According to r2SCAN, Cs3W2Si2N8 [I-42d, No. 122] has a modulus of rigidity of 50 GPa and a modulus of elasticity in tension of 134 GPa.
According to r2SCAN, CsU2Pt4 [Immm, No. 71] has a heat of formation of -0.53 eV per atom.
According to r2SCAN, Si5O(AsO4)6 [P-31c, No. 163] has a cell volume per atom of 13.4 Å³/atom.
At the r2SCAN, against HSE06's band edges level, Zn on Ga's site in LiAgGa2O4 [P-3m1] shows an acceptor transition level of the dopant relative to the valence-band maximum of 0.57 eV and a deepest defect transition level, from the nearer of the VBM and CBM of 0.57 eV.
According to r2SCAN, Tc7CN2 [P-6m2] has a heat of formation of -0.18 eV per atom.
According to r2SCAN, a (001)-oriented Ba4Ge3Bi surface [Amm2, No. 38] has a r²SCAN adsorption energy E_ads of molecularly adsorbed NH3 of -0.60 eV.
At the r2SCAN+U level, CuVO3 [P-1, No. 2] shows a heat of formation of -1.78 eV per atom.
According to r2SCAN, a (22-41)-oriented YHfTaB6 surface [P-6m2, No. 187] has a work function Φ of 3.86 eV.
At the r2SCAN level, NiCu4Ge [P21/m] shows a heat of formation of -0.04 eV per atom.
At the r2SCAN+U level, CdFe16Ge7O32 [Cm, No. 8] shows a modulus of rigidity of 63 GPa and a modulus of elasticity in tension of 170 GPa.
According to HSE06, Zn2Ga2S5 [C2, No. 5] has a calculated Eg^dir of 3.34 eV.
According to HSE06, ordered WTe0.5Se1.5 [R3m, No. 160] has a calculated Eg^dir of 1.75 eV and a calculated electronic band gap Eg with SOC included of 1.34 eV.
According to r2SCAN, Mg2InN [P63/mmc, No. 194] has a formation energy of the most stable exchange antisite pair of 1.29 eV.
According to G0W0@r2SCAN, before the exciton, Li2Mg5In2O9 [Cm, No. 8] has a calculated G0W0 band gap without excitonic effects of 5.65 eV.
At the vdW-DF-cx level, TaSeBr [R3m, No. 160] shows a ρ of 8.16 g/cm³ and a decomposition energy ΔEd (compound minus competing phases) of 21 meV/atom.
At the r2SCAN+rVV10 level, Lu2CdSe4 [Imma, No. 74] shows a magnetization M of 0.00 μ_B/atom.
According to r2SCAN+U, GaMo7Si15PO48 [P1, No. 1] (remark: the magnetic order is undecided) has a site magnetic moment (max.) of 1.08 μB, a magnetic polarization J of 0.14 T and an energy of the lowest non-ferromagnetic order relative to the ferromagnetic state of -4.9 meV per magnetic atom.
At the r2SCAN level, HgBe7Te8 [P-42m, No. 111] shows a cell volume per atom of 24.1 Å³/atom.
At the r2SCAN+U+rVV10 level, NaNi2CoO6 [C2/m, No. 12] shows a cell volume per atom of 11.0 Å³/atom.
At the r2SCAN level, a (132)-oriented Ga2Ge2O7 surface [C2/m, No. 12] shows an E_surf of 0.85 J m⁻².
According to r2SCAN, Mn2Cu2In3 [Pnma, No. 62] (remark: the magnetic order is undecided) has a magnetization M of 0.00 μ_B/atom.
At the HSE06+D3 level, LuYTe3 [R3m, No. 160] shows a magnetization M of 0.00 μ_B/atom.
At the r2SCAN+U level, SrCo2O4 [P21/m, No. 11] shows an incompressibility of 169 GPa.
At the r2SCAN level, TlAgMgCdSe4 [P-42c] (no spin) shows a calculated Eg^dir of 0.36 eV.